Calculated properties

Ga_Cu in a-Cu₅₀Zr₅₀, arithmetic mean over sites; PBEsol on r²SCAN geometries (remark: the same calculation in r2SCAN missed its lab check; a learned potential made the glass; some hops end in hardly any well; only 1 site gave a value; sites were chosen for an easy hop of the host's atom); vacancy-assisted diffusion activation energy measured from the Cu self-diffusion value (difference of migration barriers, less the binding to the vacancy) -0.24 eV
Zn_Cu in a-Cu₅₀Zr₅₀, arithmetic mean over sites; PBEsol on r²SCAN geometries (remark: the same calculation in r2SCAN missed its lab check; a learned potential made the glass; some hops end in hardly any well; only 1 site gave a value; sites were chosen for an easy hop of the host's atom); vacancy-assisted diffusion activation energy measured from the Cu self-diffusion value (difference of migration barriers, less the binding to the vacancy) -0.26 eV